Task: estimate the PBEsol ΔSCF on r²SCAN+rVV10 geometries result for a surface Si atom (bonded to 4 Si; 1.8 Å below the surface's top heavy atom; one of 9 alike) of bare Si(111), with adatoms and rest atoms (2×2) (remark: the real surface's full reconstruction is left out).
Answer: silicon 2p3/2 ionisation energy referred to the vacuum level and calibrated against one measured line 104.29 eV and ΔBE(Si 2p3/2) vs. the substrate peak 0.07 eV

Task: estimate the PBEsol ΔSCF on r²SCAN+rVV10 geometries result for a Si atom (in a molecule with no bond to the surface; bonded to 3 Cl and Si; one of 2 alike) of intact adsorbed Si2Cl6 on amorphous SiO₂ with 4.1 OH groups/nm² (areal coverage of 0.69 per square nanometer) (remark: its lab check passed, but had no case like this; one small patch, and a learned potential made the glass; the surface is metastable, as it has a lower form).
Answer: Si 2p3/2 binding energy (referenced to the vacuum level of the adsorbate-free surface, calibrated to one measured line) 108.45 eV and ΔBE(Si 2p3/2) vs. the substrate peak -0.14 eV